DFT results

Si3Ge (P-4m2) with N on 1.04% of the Si sites (3.8×10²⁰ cm⁻³), ordered alloy, periodic array of neutral dopants, site beside 4 Si, at the undoped r2SCAN lattice, site symmetry m, no spin-orbit coupling
functional: TASK on r2SCAN geometries
remark: not checked against measurements; another form is close in energy, and other methods may prefer it
electron–dopant scattering potential (rms matrix element × cell volume) for states 0.57 Å⁻¹ apart and 0.21 eV from the band edge: 130 eV Å³

bulk ZnO (P63mc) in which phosphorus occupies 6.25% of the zinc positions (impurity density 2.6×10²¹ cm⁻³), dopants neutral and periodically arranged, cell fixed at undoped r2SCAN, Wyckoff site symmetry m, no SOC
functional: TASK on r2SCAN geometries
remark: not checked against measurements
electron–dopant scattering potential (rms matrix element × cell volume) for states 0.60 Å⁻¹ apart and 1.05 eV from the band edge: 180 eV Å³

bulk InN (P63mc) in which oxygen occupies 6.25% of the nitrogen positions (impurity density 2.0×10²¹ cm⁻³), periodically repeated neutral dopants, lattice constants fixed at the undoped r2SCAN values, no SOC
functional: LAK on r2SCAN geometries
remark: not checked against measurements
electron–dopant scattering potential (rms matrix element × cell volume) for states 0.55 Å⁻¹ apart and 1.44 eV from the band edge: 39 eV Å³

InP (space group F-43m) doped with Al to 1.2×10²¹ cm⁻³ (6.25% substitution of In), periodically arranged neutral impurities, cell dimensions from r2SCAN+rVV10 for the undoped crystal, no spin-orbit interaction
functional: r²SCAN
remark: not checked against measurements
electron–dopant scattering potential (rms matrix element × cell volume) for states 1.07 Å⁻¹ apart and 0.81 eV from the band edge: 14 eV Å³

Sc-doped GaN (P63mc, 1.39% of Ga sites substituted, 6.1×10²⁰ cm⁻³), periodically repeated neutral dopants, lattice constants fixed at the undoped r2SCAN values, no SOC
functional: r²SCAN
remark: not checked against measurements
electron–dopant scattering potential (rms matrix element × cell volume) for states 0.40 Å⁻¹ apart and 0.65 eV from the band edge: 34 eV Å³

Al-doped Zn2SnO4 (P4122) with 3.12% of the Zn sites substituted (7.7×10²⁰ cm⁻³), neutral dopants periodically arranged on sites with 6-fold oxygen coordination, undoped lattice constants from r2SCAN, SOC omitted
functional: TASK on r2SCAN geometries
remark: not checked against measurements
electron–dopant scattering potential (rms matrix element × cell volume) for states 0.63 Å⁻¹ apart and 1.11 eV from the band edge: 28 eV Å³

β-Ga2O3 (space group C2/m) doped with 3.2×10²¹ cm⁻³ V (8.33% substitution on the Ga sublattice), neutral dopants periodically arranged on sites with 6-fold oxygen coordination, undoped lattice constants from r2SCAN, SOC omitted
functional: HSE06 on r2SCAN geometries
remark: not checked against measurements
electron–dopant scattering potential (rms matrix element × cell volume) for states 0.87 Å⁻¹ apart and 1.74 eV from the band edge: 23 eV Å³

β-Ga2O3 (C2/m) with Se on 5.56% of the O sites (3.2×10²¹ cm⁻³), periodic array of neutral dopants, site beside 3 Ga (1 of them tetrahedral), at the undoped r2SCAN lattice, no spin-orbit coupling
functional: LAK on r2SCAN geometries
remark: not checked against measurements
electron–dopant scattering potential (rms matrix element × cell volume) for states 0.87 Å⁻¹ apart and 1.74 eV from the band edge: 16 eV Å³

Ge-doped InN (P63mc, 1.39% of In sites substituted, 4.5×10²⁰ cm⁻³), periodically repeated neutral dopants, lattice constants fixed at the undoped r2SCAN values, no SOC
functional: LAK on r2SCAN geometries
remark: not checked against measurements
electron–dopant scattering potential (rms matrix element × cell volume) for states 0.37 Å⁻¹ apart and 0.90 eV from the band edge: 33 eV Å³

InP (F-43m) with Ga on 6.25% of the In sites (1.2×10²¹ cm⁻³), periodic array of neutral dopants, at the undoped r2SCAN+rVV10 lattice, no spin-orbit coupling
functional: r²SCAN
remark: not checked against measurements
electron–dopant scattering potential (rms matrix element × cell volume) for states 1.07 Å⁻¹ apart and 0.81 eV from the band edge: 30 eV Å³

ZnSe (space group F-43m) doped with Cl to 1.4×10²¹ cm⁻³ (6.25% substitution of Se), periodically repeated neutral dopants, lattice constants fixed at the undoped r2SCAN values, no SOC
functional: r²SCAN
remark: not checked against measurements
electron–dopant scattering potential (rms matrix element × cell volume) for states 1.11 Å⁻¹ apart and 1.25 eV from the band edge: 46 eV Å³

anatase TiO2 (I41/amd) containing 4.6×10²⁰ cm⁻³ substitutional Ge on Ti sites (1.56% site fraction), periodically repeated neutral dopants, lattice constants fixed at the undoped r2SCAN values, no SOC
functional: LAK on r2SCAN geometries
remark: not checked against measurements
electron–dopant scattering potential (rms matrix element × cell volume) for states 0.66 Å⁻¹ apart and 0.12 eV from the band edge: 44 eV Å³

diamond (Fd-3m) with Si_C defects at a concentration of 2.8×10²¹ cm⁻³ (site fraction 1.56%), periodically repeated neutral dopants, lattice constants fixed at the undoped r2SCAN values, no SOC
functional: TASK on r2SCAN geometries
remark: not checked against measurements
electron–dopant scattering potential (rms matrix element × cell volume) for states 0.88 Å⁻¹ apart and 0.00 eV from the band edge: 24 eV Å³

cubic ZnS (F-43m) with Cl at 3.12% of the S positions and a dopant density of 8.0 × 10²⁰ /cm³, periodically repeated neutral dopants, lattice constants fixed at the undoped r2SCAN values, no SOC
functional: LAK on r2SCAN geometries
remark: not checked against measurements
electron–dopant scattering potential (rms matrix element × cell volume) for states 0.58 Å⁻¹ apart and 1.17 eV from the band edge: 54 eV Å³

selenium-doped cubic BN (space group F-43m), 3.12% N-site substitution, 2.7×10²¹ cm⁻³, periodically repeated neutral dopants, lattice constants fixed at the undoped r2SCAN values, no SOC
functional: TASK on r2SCAN geometries
remark: not checked against measurements
electron–dopant scattering potential (rms matrix element × cell volume) for states 1.74 Å⁻¹ apart and 0.00 eV from the band edge: 57 eV Å³

orthorhombic Pmc2₁ MgZnO2 with Al at 2.6×10²¹ cm⁻³ on 12.5% of Zn sites, ordered alloy, neutral dopants in a periodic supercell, undoped r2SCAN lattice parameters, without SOC
functional: r²SCAN
remark: not checked against measurements
electron–dopant scattering potential (rms matrix element × cell volume) for states 0.96 Å⁻¹ apart and 1.88 eV from the band edge: 21 eV Å³

cubic SrTiO3 (Pm-3m) with Si on 3.7% of the Ti sites (6.2×10²⁰ cm⁻³), periodic array of neutral dopants, at the undoped r2SCAN lattice, no spin-orbit coupling
functional: LAK on r2SCAN geometries
remark: not checked against measurements
electron–dopant scattering potential (rms matrix element × cell volume) for states 0.54 Å⁻¹ apart and 0.04 eV from the band edge: 28 eV Å³

BP (space group F-43m) doped with Ge to 2.7×10²¹ cm⁻³ (6.25% substitution of B), periodically repeated neutral dopants, lattice constants fixed at the undoped r2SCAN values, no SOC
functional: LAK on r2SCAN geometries
remark: not checked against measurements
electron–dopant scattering potential (rms matrix element × cell volume) for states 1.39 Å⁻¹ apart and 0.10 eV from the band edge: 83 eV Å³